## TiFe2Co2Ni7 (#115), at the lattice parameters of MnFe2Co2Ni7
LDA results
density of states within about 0.4 eV of the Fermi level: 0.933 states/eV per atom
spin polarisation near the Fermi level: -30.76 %
largest spin moment on one atom: 2.646 μB

## Ta2NbWO8 (#44), +1.6% (001) biaxial strain, out-of-plane dimension fixed
GGA-PBEsol results
remark: doubtful: the cells may differ in a second way, such as a distortion that only some of them made, so their differences needn't come from the stated change
density of states within about 0.4 eV of the Fermi level: 0.424 states/eV per atom
energy relative to the unstrained cell: 14.31 meV/atom
mean in-plane stress, positive in tension: 9.193 GPa

## FeNiB2 (#26)
GGA-PBEsol results
density of states within about 0.4 eV of the Fermi level: 0.403 states/eV per atom
energy relative to the Pmn21 order: 0.390 meV/atom

## ordered Ta0.5Nb0.5N (#164), P-3m1-ordered, unlike-pair fraction 25%
GGA-PBEsol results
density of states within about 0.4 eV of the Fermi level: 0.190 states/eV per atom

## CrNbN2 (P-6m2), spins ferromagnetic
r2SCAN+rVV10 results
density of states within about 0.4 eV of the Fermi level: 0.506 states/eV per atom
spin polarisation near the Fermi level: 74.08 %
largest spin moment on one atom: 1.014 μB

## FeWN2 (P-6m2)
GGA-PBEsol results
density of states within about 0.4 eV of the Fermi level: 0.555 states/eV per atom
largest spin moment on one atom: 2.394 μB

## Ti2Ni (#227), under an applied pressure of 1.5 GPa
GGA-PBE results
remark: doubtful: the average over energy may be far from the value at the Fermi level itself, and can even change the other way
density of states within about 0.4 eV of the Fermi level: 1.453 states/eV per atom

## Ir2CoNi5Si8 (Pm), +2% uniaxial strain along [010], other dimensions held
GGA-PBE results
density of states within about 0.4 eV of the Fermi level: 0.326 states/eV per atom
energy relative to the unstrained cell: 3.188 meV/atom
uniaxial stress, positive in tension: 4.002 GPa

## InB5N6 (P-6m2)
PBE+D3(BJ) results
remark: doubtful
density of states within about 0.4 eV of the Fermi level: 0.076 states/eV per atom

## Pt5B4 (P63/mmc)
r2SCAN+rVV10 results
density of states within about 0.4 eV of the Fermi level: 0.327 states/eV per atom

## Ru7B3 (#186)
WC results
density of states within about 0.4 eV of the Fermi level: 0.876 states/eV per atom

## Ta2VC3 (#15), under +2.25% shear between [100] and [010]
GGA-PBEsol results
density of states within about 0.4 eV of the Fermi level: 0.436 states/eV per atom
energy relative to the unstrained cell: 3.309 meV/atom
shear stress: 4.584 GPa

## Al2B4N5As (#8)
r²SCAN results
remark: doubtful: the cells may differ in a second way, such as a distortion that only some of them made, so their differences needn't come from the stated change
density of states within about 0.4 eV of the Fermi level: 0.049 states/eV per atom

## ZrTaTi6Si8 (Pmm2), at 8 GPa
r²SCAN results
density of states within about 0.4 eV of the Fermi level: 0.516 states/eV per atom

## Ag2Cu7Sn2In (#156)
GGA-PBEsol results
density of states within about 0.4 eV of the Fermi level: 0.249 states/eV per atom

## HfNb3N4 (#15)
r2SCAN+rVV10 results
density of states within about 0.4 eV of the Fermi level: 0.294 states/eV per atom

## Lu4PdGe8 (#25), under an applied pressure of 2.5 GPa
r²SCAN results
density of states within about 0.4 eV of the Fermi level: 0.311 states/eV per atom

## Te (#221)
SCAN results
density of states within about 0.4 eV of the Fermi level: 0.532 states/eV per atom

## Nb4AlC3 MAX phase, uniaxial [1-100] strain of +1.5%
r²SCAN results
density of states within about 0.4 eV of the Fermi level: 0.279 states/eV per atom

## EuRu4P12 (Im-3)
r²SCAN results
remark: doubtful
density of states within about 0.4 eV of the Fermi level: 0.312 states/eV per atom
spin polarisation near the Fermi level: 29.75 %

## W3TaS7Se (#156)
LDA results
density of states within about 0.4 eV of the Fermi level: 0.180 states/eV per atom

## WAl5 (P6322)
GGA-PBEsol results
density of states within about 0.4 eV of the Fermi level: 0.174 states/eV per atom

## spinel LiTi2O4 (Fd-3m)
GFN1-xTB (tight binding) results
density of states within about 0.4 eV of the Fermi level: 0.501 states/eV per atom

## V6O13 (#12)
GGA-PBE results
density of states within about 0.4 eV of the Fermi level: 0.318 states/eV per atom
spin polarisation near the Fermi level: 65.76 %
largest spin moment on one atom: 0.735 μB